According to HSE06+BSE, SrScF5 (Immm) has a ground-state direct-exciton binding energy of 3.059 eV, an energy of the first bright exciton of 6.713 eV and an index of refraction at 589 nm (excitons included) of 1.490.